compound & space group & system & lab value & functional & remark & result \\
\hline
aluminum bismuth oxide AlBiO3 & C2/m, no. 12 & +2% biaxial (001) strain at constant perpendicular cell length & - & r2SCAN meta-GGA & - & energy relative to the unstrained cell 7.828 meV/atom; mean in-plane stress, positive in tension 4.880 GPa \\
silver cadmium indium sulfide AgCd2InS4 & I-42m, no. 121 & P = 1.5 GPa & - & HSE06 hybrid DFT & without LO-TO splitting & highest zone-center phonon frequency 326 cm⁻¹ \\
strontium gold antimonide SrAuSb & P-6m2, no. 187 & - & - & DFT-LDA & - & density of states within about 0.2 eV of the Fermi level 0.196 states/eV per atom \\
HfSi & P63/mmc & - & HfSi (Pnma): formation enthalpy -34 kcal/mol (298 K, listed as formation energy) & DFT-LDA & - & formation energy -0.13 eV per atom \\